compound; system; theory; remark; result
H/Ge(100)-(2×1) at one H per dimer atom; reaction Ge-H* + SiH2Cl2 → Ge-SiH2Cl* + HCl, 1.28 nm² cell; optB88-vdW//r2SCAN+rVV10; r2SCAN+rVV10 missed its lab check on barriers; "activation barrier (from the adsorbed state) 1.56 eV; transition-state energy (relative to the separated reactants) 1.19 eV"
hydrogen-doped In2O3 (Ia-3) containing 9.5×10²⁰ cm⁻³ of substitutional H_O (2.08% of that sublattice); periodic array of neutral dopants, at the undoped r2SCAN lattice, no spin-orbit coupling; TASK on r2SCAN geometries; not checked against measurements; number of free electrons per dopant 1
gaseous chlorodimethylgallium (GaMe2Cl); "C atom (bonded to 3 H and Ga; one of 2 alike), isolated molecule"; r2SCAN on r2SCAN+rVV10 geometries; -; "Bader charge of C (ground state) -0.34 e; Bader charge of C (with the core hole, counting its charge) -1.22 e"
silicon dangling bond with two O back-bonds and one Si back-bond near the SiO2/Si(001) interface (model no. 2); 0.9 Å into the amorphous SiO2 from interface 1, total charge 0, reaction: Si• + HF → Si-F + H; r2SCAN + harmonic transition-state theory; "one path at one site in one model; a route with other bond changes is lower; the released atom ends up bonded, not free; an end point may not be fully relaxed; more than one step, with one saddle converged; only H's modes are counted; no tunnelling; not checked against measurements"; "kinetic isotope effect on the forward rate, hydrogen over deuterium (at 125 °C) 5.0; kinetic isotope effect on the forward rate, hydrogen over deuterium (at 400 °C) 2.8"